DFT results

DFT (PBEsol) run on MgCd₂Zn₃Se₆ (magnesium cadmium zinc selenide) in Cm, no. 8 finished: shear sound speed (polycrystalline) = 1.988 km/s, Debye temperature from elastic wave velocities = 227.8 K
DFT (PBEsol) run on K₂GeBr₄ in C2/m, no. 12 finished: shear sound speed (polycrystalline) = 1.629 km/s, Debye temperature from elastic wave velocities = 171.7 K
DFT (PBEsol) run on ordered Mg₀.₈Zn₀.₂O in Immm, no. 71 finished: shear sound speed (polycrystalline) = 5.120 km/s, Debye temperature from elastic wave velocities = 799.1 K
DFT (PBEsol) run on Ge3C in P3m1 finished: shear sound speed (polycrystalline) = 2.904 km/s, Debye temperature from elastic wave velocities = 375.1 K
DFT (PBEsol) run on MnWF₆ (manganese tungsten fluoride) in R-3, no. 148 finished: shear sound speed (polycrystalline) = 1.518 km/s, Debye temperature from elastic wave velocities = 196.3 K
r2SCAN meta-GGA run on Lu₂SSe₂ in Immm, no. 71 finished: shear sound speed (polycrystalline) = 2.263 km/s, Debye temperature from elastic wave velocities = 251.8 K
DFT (PBEsol) run on intermetallic CoPt₄ in I4/m, no. 87 finished: shear sound speed (polycrystalline) = 2.222 km/s, Debye temperature from elastic wave velocities = 306.1 K
Stillinger-Weber (force field) run on Hg₂Cd₄S₄TeSe in P1, no. 1 finished: shear sound speed (polycrystalline) = 2.195 km/s, Debye temperature from elastic wave velocities = 243.5 K
DFT (PBEsol) run on K2AcScSe4 in P2/m finished: shear sound speed (polycrystalline) = 2.167 km/s, Debye temperature from elastic wave velocities = 231.8 K
DFT (PBEsol) run on In3Ga2As5 in Imm2 finished: shear sound speed (polycrystalline) = 2.394 km/s, Debye temperature from elastic wave velocities = 268.4 K
MACE-MPA-0 (machine-learned potential) run on HfTa3Ti6Ir2 in R3m finished: shear sound speed (polycrystalline) = 2.203 km/s, Debye temperature from elastic wave velocities = 285.4 K
DFT (PBEsol) run on SrCaCdS₃ (strontium calcium cadmium sulfide) in C2/c, no. 15 finished: shear sound speed (polycrystalline) = 2.766 km/s, Debye temperature from elastic wave velocities = 323.4 K
SevenNet-l3i5 (machine-learned potential) run on ordered CsLaZn₀.₅Cd₀.₅Te₃ in Amm2, no. 38 finished: shear sound speed (polycrystalline) = 1.130 km/s, Debye temperature from elastic wave velocities = 108.9 K
DFT (PBEsol) run on HfPtSi (hafnium platinum silicide) in Imm2, no. 44 finished: shear sound speed (polycrystalline) = 2.525 km/s, Debye temperature from elastic wave velocities = 332.2 K
r2SCAN meta-GGA run on Gd₃KNa₂S₆ (gadolinium potassium sodium sulfide) in C2/m, no. 12 finished: shear sound speed (polycrystalline) = 2.653 km/s, Debye temperature from elastic wave velocities = 301.4 K
DFT (PBEsol) run on AlIn₂P₂As in I-4m2, no. 119 finished: shear sound speed (polycrystalline) = 2.744 km/s, Debye temperature from elastic wave velocities = 314.1 K